Simulation summary

Task: estimate the RPBE//r²SCAN+rVV10 result for the reaction 1/2 Br2(g) → Br(surface) on initially bare Si(100), with buckled dimers (p(2×2)), after adsorbing 6.8 Br per nm² (1.18 nm² cell) (remark: r2SCAN+rVV10 missed its lab check on metals).
Answer: average ΔE of reaction over the coverage range from zero to the present coverage -1.92 eV and average reaction energy from 5.1 per nm² to this coverage -1.81 eV

Q: What does RPBE//r²SCAN+rVV10 give for the reaction O(surface) + Cl2(g) → 2 Cl(surface) + 1/2 O2(g) on initially bare NiO(100) after substitution of 5.8 O per nm², each by 2 Cl (surface area of 1.38 nm² per cell) (remark: not checked against measurements; a rebuilt layer, which a real surface needn't reach)?
A: The average ΔE of reaction over the coverage range from zero to the present coverage is -0.57 eV.

Task: estimate the RPBE//r²SCAN+rVV10 result for the reaction HCl(g) → Cl(surface) + 1/2 H2(g) on Cl adsorbed on clean Cu(110), coverage 11.2 nm⁻² (surface area of 0.72 nm² per cell) (remark: r2SCAN+rVV10 missed its lab check; a rebuilt layer, which a real surface needn't reach).
Answer: average ΔE of reaction over the coverage range from zero to the present coverage -0.27 eV

Q: What does HSE06//r²SCAN+rVV10 give for the reaction H(surface) + HBr(g) → Br(surface) + H2(g) on Si0.5Ge0.5(100)-(2×1), with one H on each dimer atom, after replacing 6.5 H per nm² by Br (1.23 nm² cell) (remark: r2SCAN+rVV10 missed its lab check on metals; one random arrangement of the alloy)?
A: The average ΔE of reaction over the coverage range from zero to the present coverage is -0.59 eV and the average reaction energy from 4.9 per nm² to this coverage is -0.44 eV.

Task: estimate the rev-vdW-DF2//r²SCAN+rVV10 result for the reaction O(surface) + H2S(g) → S(surface) + H2O(g) on rearranged form of bare monoclinic HfO2(001), after replacing 0.9 O per nm² by S (surface area of 1.05 nm² per cell) (remark: not checked against measurements).
Answer: average ΔE of reaction over the coverage range from zero to the present coverage -0.28 eV

Q: What does HSE06//r²SCAN+rVV10 give for the reaction OH(surface) + 1/2 Cl2(g) → Cl(surface) + 1/2 O2(g) + 1/2 H2(g) on hydroxylated bixbyite Y2O3(111), with 3.1 bridging OH per nm², after replacing 2.1 OH per nm² by Cl (1.94 nm² cell) (remark: not checked against measurements)?
A: The average ΔE of reaction over the coverage range from zero to the present coverage is 0.71 eV.

Task: estimate the r²SCAN+rVV10 result for the reaction H2S(g) → S(surface) + H2(g) on initially bare Mo(100), after adsorbing 10.1 S per nm² (0.79 nm² cell) (remark: this method missed its lab check; r2SCAN+rVV10's magnetism here may be an artefact).
Answer: average ΔE of reaction over the coverage range from zero to the present coverage -2.93 eV

Task: estimate the RPBE//r²SCAN+rVV10 result for the reaction F(g) → F(surface) on initially bare Al(111), after adsorbing 29.0 F per nm² (0.83 nm² cell) (remark: r2SCAN+rVV10 missed its lab check; a rebuilt layer, which a real surface needn't reach).
Answer: average ΔE of reaction over the coverage range from zero to the present coverage -5.32 eV